amorphous InGaZnO4 (cooled at 270 K/ps), Ga atom (bonded to 4 O; to 5 O without the defect; 3.90 Å from the defect) at an O vacancy (charge +2; the missing O was bonded to 1 In, 1 Ga and 1 Zn; nearest metals Zn at 1.7 Å, In at 2.1 Å, Ga at 2.9 Å, Zn at 3.2 Å and Zn at 3.5 Å) by LAK on r2SCAN geometries (remark: such values missed their lab check; a learned potential made the glass; includes a lasting rearrangement of the glass; the sign means little, as η is near 1) -> quadrupole coupling C_Q of ⁷¹Ga 24.2 MHz